{"compound": "trigonal BiPdSbO6", "space_group": "P312", "method": "r2SCAN meta-GGA", "antimony 5s occupation number per atom": 0.7, "centre of gravity of the occupied Sb 5s states with respect to the top of the valence band [eV]": -8.02, "antimony 5p occupation number per atom": 1.0, "centre of gravity of the occupied Sb 5p states with respect to the top of the valence band [eV]": -4.99, "oxygen 2p occupation number per atom": 5.0, "centre of gravity of the occupied O 2p states with respect to the top of the valence band [eV]": -3.09}